First-principles data

## RuMo4Nb5(110) surface (P4/mmm), 9.0 Å film
GAM results
remark: doubtful: it includes the strain energy of another functional's geometry
surface energy γ: 3.02 J m⁻²

## InLa3Mg2(110) surface (P4/mmm), 11.0 Å film
r2SCAN results
surface energy γ: 0.80 J m⁻²